Relaxed structures from a DFT study of Tc on Si's site in SiC (P63mc); 4H polytype, on the Si site with 4 C at 1.89 to 1.90 Å

They can include metastable forms, forms that only their symmetry keeps from distorting, and reference structures, such as a clean host or a free molecule. Many lattices were held, and may come from another functional. Learned potentials proposed many of the starting structures, and made any amorphous part.

A supercell with the defect (80 C, 79 Si and 1 Tc atoms, charge -1), relaxed in r2SCAN:
160
Lattice="-6.1558 10.6622 0 7.6948 -2.6655 -10.0772 -12.3116 -5.3311 0" pbc="T T T"
Si -3.075 -5.331 -10.075
Si -7.69 -2.665 -10.075
Si -4.613 -2.668 -10.074
Si 1.538 -2.667 -10.073
Si 4.615 -2.67 -10.074
Si 7.694 -2.664 -10.076
Si -6.15 0.002 -10.073
Si -0.006 0.003 -10.068
Si 3.075 0.001 -10.073
Si 6.156 -0.002 -10.074
Si 1.543 2.67 -10.073
Si -3.079 5.322 -10.069
Si 0.005 5.332 -10.074
C -6.16 -5.338 -8.186
C -3.08 -5.332 -8.188
C -7.685 -2.666 -8.187
C -4.625 -2.688 -8.187
C -1.532 -2.682 -8.19
C 1.539 -2.666 -8.185
C 4.614 -2.667 -8.185
C -3.081 -0.109 -8.229
C -9.23 0.003 -8.19
C -6.155 0 -8.187
C 0 0 -8.183
C 3.079 0 -8.185
C -10.777 2.672 -8.187
C -7.72 2.669 -8.191
C -4.712 2.718 -8.231
C -1.435 2.725 -8.231
C 1.569 2.671 -8.187
C -6.167 5.346 -8.191
C -3.078 5.331 -8.183
C 0.018 5.353 -8.187
Si -4.617 -6.218 -7.558
Si -6.155 -3.562 -7.557
Si -3.077 -3.556 -7.558
Si -0.003 -3.555 -7.557
Si -7.689 -0.886 -7.56
Si -4.617 -0.909 -7.56
Si -1.542 -0.903 -7.56
Si 1.535 -0.888 -7.557
Si 4.614 -0.892 -7.557
Si -9.242 1.78 -7.559
Si -6.173 1.786 -7.563
Si 0.021 1.787 -7.562
Si 3.09 1.78 -7.557
Si -7.697 4.444 -7.559
Si -4.632 4.449 -7.561
Si 1.545 4.447 -7.558
Si -1.522 4.455 -7.562
Si -3.081 7.105 -7.556
Si 0.002 7.117 -7.557
Tc -3.071 1.782 -7.513
C -7.696 -6.221 -5.662
C -9.231 -3.553 -5.662
C -6.155 -3.556 -5.662
C -3.078 -3.554 -5.662
C -10.771 -0.887 -5.663
C -7.692 -0.887 -5.665
C -4.616 -0.892 -5.661
C -1.543 -0.889 -5.662
C 1.536 -0.888 -5.663
C -12.312 1.779 -5.662
C -9.236 1.778 -5.663
C -6.159 1.781 -5.663
C 0.003 1.782 -5.663
C -10.773 4.443 -5.662
C -7.696 4.443 -5.663
C -4.621 4.441 -5.662
C -1.537 4.442 -5.664
C -6.157 7.108 -5.661
C -3.08 7.107 -5.661
C -3.08 1.775 -5.484
Si -6.156 -5.332 -5.039
Si -7.692 -2.663 -5.042
Si -4.615 -2.663 -5.038
Si -1.54 -2.661 -5.041
Si -9.23 0.001 -5.042
Si -6.149 0.004 -5.041
Si -3.078 0.004 -5.017
Si -0.007 0.005 -5.044
Si 3.075 0 -5.041
Si -10.773 2.666 -5.038
Si -7.692 2.666 -5.039
Si -4.613 2.662 -5.017
Si -1.544 2.663 -5.019
Si 1.538 2.666 -5.04
Si -9.232 5.333 -5.039
Si -6.153 5.329 -5.041
Si -3.078 5.323 -5.042
Si -0.002 5.328 -5.041
Si -4.618 7.997 -5.04
Si -1.541 7.995 -5.039
C -9.237 -5.333 -3.155
C -7.693 -2.663 -3.155
C -12.311 -0.002 -3.153
C -9.23 0 -3.155
C -0.002 0.001 -3.152
C -13.852 2.664 -3.151
C -10.773 2.664 -3.151
C -12.314 5.33 -3.152
C -9.232 5.331 -3.151
C -6.154 5.33 -3.151
C -3.077 5.328 -3.15
C -7.695 7.998 -3.152
C -4.617 7.996 -3.15
C -10.77 -2.664 -3.15
C -4.616 -2.668 -3.148
C -6.155 0 -3.149
C -3.079 -0.018 -3.12
C -7.696 2.666 -3.149
C -4.632 2.672 -3.121
C -1.525 2.672 -3.122
Si -10.775 -4.442 -2.521
Si -7.7 -4.44 -2.527
Si -12.307 -1.776 -2.507
Si -9.231 -1.777 -2.52
Si -6.153 -1.777 -2.518
Si -3.077 -1.784 -2.505
Si -13.849 0.885 -2.519
Si -10.771 0.882 -2.526
Si -7.692 0.889 -2.518
Si -4.615 0.888 -2.513
Si -1.541 0.888 -2.515
Si -15.389 3.553 -2.519
Si -12.312 3.552 -2.518
Si -9.233 3.553 -2.517
Si -6.161 3.557 -2.505
Si -3.078 3.551 -2.514
Si -10.773 6.219 -2.517
Si -7.688 6.224 -2.525
Si -4.614 6.217 -2.52
Si -6.156 8.887 -2.521
C -10.776 -4.441 -0.626
C -12.308 -1.779 -0.615
C -9.233 -1.777 -0.627
C -6.154 -1.779 -0.622
C -13.846 0.888 -0.624
C -10.771 0.873 -0.643
C -7.694 0.89 -0.622
C -4.618 0.887 -0.616
C -1.54 0.886 -0.618
C -15.386 3.555 -0.625
C -12.311 3.553 -0.628
C -9.234 3.553 -0.627
C -6.161 3.558 -0.611
C -3.078 3.554 -0.617
C -13.864 6.227 -0.644
C -10.772 6.218 -0.627
C -7.678 6.23 -0.641
C -4.61 6.22 -0.625
C -9.233 8.877 -0.612
C -6.152 8.889 -0.625
Si -7.697 -2.666 -0.001
Si -9.234 -0.002 0
Si -16.925 2.667 -0.001
Si -10.774 2.65 -0.008
Si -15.392 5.333 -0.002
Si -12.325 5.338 -0.01
Si -9.218 5.338 -0.009
